When a surface Ti atom (bonded to 5 O; 4.5 Å below the adsorbate-free surface's top heavy atom) beside reacted XeF2 (split into Xe (with no bond to the surface) and 2 × F (on Ti)) on bare (101) surface of anatase TiO2 (areal coverage of 0.86 per square nanometer) is calculated with PBEsol ΔSCF on r²SCAN+rVV10 geometries (remark: its lab check passed, but had no case like this; other products may be lower; less sure for a transition metal in a compound), the core-level Ti 2p3/2 binding-energy shift (relative to the substrate's own line) is -0.18 eV.
We ran PBEsol ΔSCF on r²SCAN+rVV10 geometries on a surface Ti atom (bonded to 5 N, and to N of the adsorbate; level with the adsorbate-free surface's top heavy atom; one of 2 alike) beside the adsorbed product of the step N2H4 → NHNH2* + H* (N2H4 dissociates at a bond to H) on bare TiN(100) surface (areal coverage of 0.86 per square nanometer) (remark: its lab check passed, but had no case like this; the program warned about the relaxation's electronic state; the product may have lower forms) and found that its core-level Ti 2p3/2 binding-energy shift (relative to the substrate's own line) is 0.21 eV.